{"compound": "bare Pd(111)", "system": "etch step NF3(g) → F (on 3 Pd) + NF2 (on 1 Pd) (NF3 breaking its N-F bond), 1.05 nm² cell", "method": "r²SCAN+rVV10", "remark": "r2SCAN+rVV10's magnetism here may be an artefact", "zero-point correction to the activation barrier from the adsorbed state [eV]": -0.05, "difference in zero-point vibrational energy between the transition state and the separated reactants [eV]": -0.04, "ZPE correction to E_ads before reaction [eV]": 0.01, "ZPE correction to the reaction energy (separated reactants → product) [eV]": -0.04}
{"compound": "cubic GaAs", "system": "H in an interstitial position paired with a vacancy on the Ga sublattice, charge -1, spin 1/2, about Cs symmetry, nucleus: H with 1 As at 1.51 Å, part of the defect, 2.86 Å from the atom with the most spin", "method": "r²SCAN on HSE06 geometries", "remark": "probably depends on the cell's size", "A_iso(¹H) [MHz]": 0.09, "¹H dipolar hyperfine coupling T (A∥ = a_iso + 2T) [MHz]": -1.18, "Voronoi spin population of the atom [electrons]": 0.014}
{"compound": "OH-terminated amorphous HfO₂ (6.7 OH nm⁻²)", "system": "surface Hf atom (bonded to 6 O, and to F of the adsorbate; 3.2 Å below the adsorbate-free surface's top heavy atom; one of 2 alike) beside intact adsorbed HfF4, adsorption density 0.84 nm⁻²", "method": "r²SCAN+rVV10", "remark": "one small patch, and a learned potential made the glass", "shortest Hf-O bond distance [Å]": 2.03, "longest Hf-O bond distance [Å]": 2.44, "bond length between surface Hf and adsorbate F [Å]": 2.21}
{"compound": "SrZrO₃ perovskite", "system": "(110)-oriented film under 0% biaxial strain, space group P-1, pseudocubic axes with a ≤ b, single domain, 0 K, constant strain", "method": "r²SCAN+rVV10 with PBEsol's Born charges and ε∞", "remark": "not checked against measurements", "mean static relative permittivity": 34.5, "total (electronic + ionic) out-of-plane dielectric constant": 35.1, "ε_s along a": 36.4, "static dielectric constant along b": 33.9, "static k value in the c direction": 33.2}
{"compound": "step in which adsorbed CHC and adsorbed O react to give adsorbed C2 and adsorbed OH on Ir(111)", "method": "r²SCAN+rVV10//rev-vdW-DF2", "remark": "not checked against measurements", "reaction energy E_rxn, non-interacting separate adsorbates [eV]": 0.94}
{"compound": "clean Mo(110) surface", "system": "HfCl4 adsorbed on a full inhibitor layer of butanal (bound by butanal → C4H7O* + ½ H2; 5.9 per nm²), less one molecule per cell,, lateral cell area: 1.54 nm²", "method": "optB88-vdW//r²SCAN+rVV10", "remark": "not checked against measurements; the adsorbed precursor has a lower state, perhaps behind a barrier", "molecular adsorption energy (negative if bound) [eV]": -0.55}
{"compound": "formation of the SnCl₂⁺/I⁻ ion pair in electron collisions with free SnCl₂I molecules", "method": "B2GP-PLYP-D3(BJ)//ωB97X-D3(BJ)", "remark": "not checked against measurements", "0 K thermochemical threshold energy [eV]": 7.83}
{"compound": "InGaZnO4 (R3m) with Si on 6.25% of the In sites (7.7×10²⁰ cm⁻³)", "system": "crystal with Ga and Zn in separate layers, periodic array of neutral dopants, at the undoped r2SCAN lattice, site symmetry 3m", "method": "r²SCAN", "remark": "not checked against measurements", "interatomic distance from Si averaged over its first nearest neighbors (1NN) [Å]": 1.865, "min. NN distance of Si [Å]": 1.853, "maximum Si–ligand bond length [Å]": 1.877, "deviation of the silicon position from the ideal site [Å]": 0.01, "average first-shell distance around the replaced atom in the undoped lattice [Å]": 2.188}